{"compound": "In3Ga3PAs5", "space_group": "R3", "system": "+1% uniaxial strain along [0001], other dimensions held", "method": "DFT (PBEsol)", "calculated energy gap [eV]": 0.00}
{"compound": "Se1 Te1 W1", "space_group": "P-1", "system": "C2/m order", "method": "r2SCAN+D3(BJ)", "calculated energy gap [eV]": 0.00}
{"compound": "selenium(IV) oxide", "space_group": "Pmc2₁", "method": "HSE06+D3", "calculated energy gap [eV]": 5.18}
{"compound": "C3 N3 Nb5 Ta1", "space_group": "P3m1", "method": "HSE06 hybrid DFT", "calculated energy gap [eV]": 0.00}
{"compound": "Zr2Co3Ni", "space_group": "R-3m", "system": "+0.75% biaxial strain in the (10-10) plane", "method": "HSE06 hybrid DFT", "calculated energy gap [eV]": 0.00}
{"compound": "Mg1 Mn1 Nb6", "space_group": "Pm-3", "system": "-1.6% uniaxial strain along [111]", "method": "HSE06 hybrid DFT", "calculated energy gap [eV]": 0.00}
{"compound": "In4 O9 Pb3", "space_group": "R32", "system": "on the lattice of Ba3In4O9", "method": "HSE06 hybrid DFT", "calculated energy gap [eV]": 2.95}
{"compound": "Ag1 Al15 Mo3 Ni2", "space_group": "Cm", "method": "r2SCAN meta-GGA", "calculated energy gap [eV]": 0.00}
{"compound": "Nb3 Pt8 V1", "space_group": "Immm", "method": "vdW-DF", "calculated energy gap [eV]": 0.00}
{"compound": "Ga2 S1 Se1", "space_group": "P2/m", "method": "AK13", "calculated energy gap [eV]": 1.92}
{"compound": "Al5 Ir6 Li1", "space_group": "Cmmm", "system": "+1.5% uniaxial strain along [001]", "method": "r2SCAN meta-GGA", "calculated energy gap [eV]": 0.00}
{"compound": "Br2 I1 In1", "space_group": "P6₃/mmc", "system": "on the lattice of TlBr2I", "method": "HSE06 hybrid DFT", "calculated energy gap [eV]": 2.37}
{"compound": "As3 Ga1 Sn1 Zn1", "space_group": "Imm2", "method": "HISS", "calculated energy gap [eV]": 0.94}
{"compound": "Mg3TeSe2", "space_group": "Immm", "system": "+2% biaxial strain in the (010) plane", "method": "DFT (PBEsol)", "calculated energy gap [eV]": 0.74}
{"compound": "O5 Sn1 W1", "space_group": "C2", "system": "+3% uniaxial strain along [010], other dimensions held", "method": "M06-2X", "calculated energy gap [eV]": 7.10}
{"compound": "Ag2 As1 Cu1 S4", "space_group": "C2", "method": "r2SCAN meta-GGA", "calculated energy gap [eV]": 0.62}